DFT results

According to HSE06, a silicon–germanium defect pair (Si_i–Ge_Si) in diamond cubic Si (charge +1, spin 1/2, about Cs symmetry, nucleus: Si with 6 Si at 2.41 to 2.53 Å, part of the defect and with the most spin) (remark: this charge is never the stable one; the isotropic part lacks core polarization) has an isotropic ²⁹Si hyperfine parameter A_iso of -76.1 MHz and an anisotropic part b of the silicon-29 hyperfine interaction (where A∥ = a + 2b) of -29.6 MHz.